DFT-PBEsol gives AsBe3H3Sb2Sr3 [R3, No. 146] a static dielectric constant of 14.1. DFT (r2SCAN) predicts that Cd4SSe3 [I-42m] (remark: doubtful) has a static dielectric constant of 9.9. DFT-PBEsol predicts that Br2ClK3 [P-3m1, No. 164] (under an applied pressure of 1 GPa) has a static dielectric constant of 4.8. DFT (r2SCAN) gives BaIO6Rh [P312, No. 149] a static dielectric constant of 9.6. DFT (r2SCAN) gives Cl6InNa3 [R-3, No. 148] a static dielectric constant of 6.2. DFT (r2SCAN) predicts that BaGe2O5 [P-1] has a static dielectric constant of 15.2. DFT-PBEsol gives LaCO3F [P-62m] a static dielectric constant of 14.1. r2SCAN+D3(BJ)-ATM gives Al3As2CuSe2 [P-4m2, No. 115] a static dielectric constant of 9.5. DFT (r2SCAN) gives F3Na3O3W [R3, No. 146] (+1.2% uniaxial deformation along [0001]) a static dielectric constant of 5.9. DFT-PBEsol gives CdSTe3Zn3 [Amm2, No. 38] (remark: doubtful) a static dielectric constant of 11.4. DFT (r2SCAN) predicts that Li3O4Ta [C2/m, No. 12] ((001) biaxial strain, ε = -1%) has a static dielectric constant of 29.2. DFT-PBEsol predicts that BrCa2H3 [P-3m1, No. 164] (remark: doubtful: it relaxed to a cell whose proportions differ from the given one's by over 8%) has a static dielectric constant of 13.7.